According to a mean-field microkinetic model on RPBE//rev-vdW-DF2 (worse than guessing on published processes), thermal ALD of ZrSi2 on Si-terminated ZrSi2(021) (axes c < a < b) from ZrF4, then SiHCl3, then H2 (doses: 10 Pa for 2 s then 100 Pa for 10 s then 100 Pa for 10 s, with 5 s purges) (remark: this model missed its lab check; some by-products' volatility is assumed; saturation is unsure, as dense layers rebuild the surface; no growth of ZrSi2; that may be false, as this functional puts deposition too far uphill) has a net Si atom uptake per ALD cycle at 400 °C of 0.0076 atoms/nm² and a net Zr atom uptake per ALD cycle at 400 °C of 0.0077 atoms/nm².